Calculated properties

With GFN1-xTB (tight binding), we obtain for wurtzite Si₀.₅Ge₀.₅ a ΔE relative to Cm of 26.58 meV/atom.